Computed values

[r2SCAN+D3(BJ)] TeAsI (space group P2₁/m, No. 11), neutral Te vacancy defect, 24-atom cell, from the pure elements: energy of formation = 1.4 eV
[r2SCAN+rVV10] Co₂AgAl₂ (space group R3m, No. 160), neutral Co vacancy defect (next to 6 Al and 6 Co), 35-atom cell, from the pure elements (remark: doubtful: it includes the strain energy of another functional's geometry): energy of formation = 1.3 eV
[r2SCAN+D3(BJ)] Pt4S2Se5Te (space group P3m1), neutral S vacancy (site 1 of 2), 36-atom cell, from the pure elements: energy of formation = 2.0 eV
[r²SCAN] Fr₂KRuF₆ (space group Fm-3m, No. 225), neutral native Ru interstitial, 30-atom cell, from the pure elements: energy of formation = 5.9 eV
[MACE-MPA-0 (machine-learned potential)] Ir₂Rh (space group P4/mmm, No. 123), neutral Rh vacancy defect, 54-atom cell, Ir-rich: energy of formation = 2.1 eV
[GGA-PBEsol] ordered Sc₃.₅Ga₁.₅N (space group Cmmm, No. 65), neutral Ga vacancy defect (next to 2 Ga and 10 Sc), 24-atom cell, from the pure elements: energy of formation = 3.0 eV
[MACE-MPA-0 (machine-learned potential)] Cu₂ZrSTe₂ (space group P-1, No. 2), neutral Te vacancy defect (4-fold site), 24-atom cell, from the pure elements: energy of formation = 2.4 eV
[PET-OMAD-S (machine-learned potential)] TiMo₃S₂Se₆ (space group P3m1, No. 156), neutral S vacancy defect (site 2 of 2), 48-atom cell, from the pure elements (remark: doubtful: it includes the strain energy of another functional's geometry): energy of formation = 3.4 eV
[PET-OMat-S (machine-learned potential)] ScPd₂Ni (space group P4/mmm, No. 123), neutral Ni vacancy defect, 32-atom cell, from the pure elements: energy of formation = 1.0 eV
[GGA-PBEsol] Ti2InN (space group R3m), neutral H interstitial, 28-atom cell, from the pure elements: energy of formation = -0.2 eV
[SCAN+rVV10] Zn₂CrAl₃O₈ (space group R-3m, No. 166), neutral Cr on the Zn site, 28-atom cell, from the pure elements (remark: doubtful: it includes the strain energy of another functional's geometry): energy of formation = 1.2 eV
[PET-MAD-S 1.6 (machine-learned potential)] MgCd₂SeTe₂ (space group Cm, No. 8), neutral Te vacancy defect (site 2 of 4), 36-atom cell, from the pure elements: energy of formation = 3.1 eV